Simulation summary

compound	case	functional	remark	nearest surface Ru distance from adsorbate Al [angstrom]	nearest surface Ru distance from adsorbate C [angstrom]	nearest surface Ru distance from adsorbate Cl [angstrom]	max. Al-C bond length (adsorbate) [angstrom]	d(Al–Cl) in the adsorbate [angstrom]
Al(CH₃)₂Cl* on RuAl(100) (Al-terminated) with 22.3 Ru per nm² pre-adsorbed	1.07 nm² cell	rev-vdW-DF2	the surface itself rearranges; the layer rearranges into a lower form than its reference; it may split as it lands; the layer has a lower arrangement that the search missed; the layer is metastable	2.46	2.20	2.47	2.24	2.49